{"compound": "a-InGaZnO4 at a low density of 5.24 g/cm³", "system": "In atom (bonded to 5 O and 1 H; to 6 O without the defect; 2.29 Å from the defect) at an O vacancy holding two H (charge +2; as one H on metal and a hydroxyl; the missing O was bonded to 2 In and 1 Ga; nearest metals Ga at 1.8 Å, In at 2.3 Å, In at 2.4 Å, Ga at 3.2 Å and In at 3.4 Å)", "method": "LAK on r2SCAN geometries", "remark": "such values missed their lab check, which had only other elements; a learned potential made the glass", "quadrupole coupling constant C_Q of ¹¹⁵In [MHz]": -148}
{"compound": "non-crystalline In-Ga oxide of metal composition In:Ga = 1:2", "system": "In atom (bonded to 5 O at 2.04 to 2.24 Å), pristine structure from quench run 1", "method": "r2SCAN with semicore states", "remark": "such values missed their lab check, which had only other elements; a learned potential made the glass", "quadrupole coupling constant C_Q of ¹¹⁵In [MHz]": 405}
{"compound": "amorphous phase of In-Ga-Zn-O with 1:1:4 cation stoichiometry", "system": "In atom (bonded to 5 O; to 6 O without the defect; 2.22 Å from the defect) at an O vacancy (charge +2; the missing O was bonded to 1 In, 1 Ga and 1 Zn; nearest metals In at 2.2 Å, Zn at 2.3 Å, Ga at 2.8 Å, Zn at 3.1 Å and Zn at 3.4 Å)", "method": "HSE06 on r2SCAN geometries", "remark": "such values missed their lab check, which had only other elements; a learned potential made the glass", "quadrupole coupling constant C_Q of ¹¹⁵In [MHz]": 330}
{"compound": "non-crystalline In-Zn oxide of metal composition In:Zn = 1:1", "system": "In atom (bonded to 6 O; 3.80 Å from the defect) at an O vacancy (charge +2; the missing O was bonded to 1 In and 3 Zn; nearest metals Zn at 2.0 Å, Zn at 2.2 Å, Zn at 2.5 Å, In at 2.6 Å and Zn at 3.4 Å)", "method": "r2SCAN", "remark": "such values missed their lab check, which had only other elements; a learned potential made the glass", "quadrupole coupling constant C_Q of ¹¹⁵In [MHz]": -137, "electric field gradient asymmetry parameter": 0.10}